First-principles data

gas-phase reaction Te(OMe)2 + H2O → Te(OH)(OMe) + MeOH | PBE0-D3(BJ) (remark: not checked against measurements) | reaction enthalpy at 298 K: 7.7 kJ mol⁻¹ | ΔS_rxn at 298 K and 1 bar: 20 J/(mol K)
amorphous form of Ga2O3, O atom (bonded to 3 Ga; 2.77 Å from the defect) at an O vacancy holding two H (charge +2; as one H on metal and a hydroxyl; the missing O was bonded to 3 Ga; nearest metals Ga at 1.8 Å, Ga at 1.8 Å, Ga at 2.6 Å, Ga at 3.1 Å and Ga at 3.5 Å) | LAK on r2SCAN geometries (remark: such values missed their lab check; a learned potential made the glass) | ¹⁷O C_Q: 6.06 MHz